Simulation summary

formula; space group; theory; theoretical band gap [eV]
Mg2CdO3; P-3m1; DD-r²SCANH with spin-orbit coupling; 4.9
CaSn(BO3)2; R-3; r2SCAN; 4.7